Calculated properties

At the r2SCAN meta-GGA level, V6Mo5Rh (Immm) shows an average QTAIM charge of V of 0.74 e, an average QTAIM charge of Mo of -0.59 e and an average QTAIM charge of Rh of -1.49 e.